Computed values

Compound & System & Method & Remark & Result \\
\hline
gaseous AlH3(NCMe)⁺ & doublet, cation of: (acetonitrile)trihydridoaluminium & ωB97X-D3(BJ) & - & shortest center-to-ligand Al-H distance 1.548 Å; maximum Al–H distance (central atom to ligand) 1.667 Å; Al-N internuclear distance 1.915 Å; smallest ∠(H–Al–H) 54 deg; largest H–Al–H bond angle 132 deg; θ$_{min}$(H–Al–N) 105 deg \\
gaseous AlH(OSiMe3)⁺ & singlet, rearranged, cation of: hydrido(trimethylsiloxo)aluminium & ωB97X-D3(BJ) & - & distance between the closest pair of aluminum and hydrogen atoms 1.546 Å; Al-O internuclear distance 1.686 Å \\
gaseous AlH3(OMe2)⁻ & doublet, in loosely held pieces, anion of: (dimethyl ether)trihydridoaluminium & ωB97X-D3(BJ) & the ion is at best metastable & distance between the closest pair of aluminum and hydrogen atoms 1.635 Å; Al-O internuclear distance 4.744 Å \\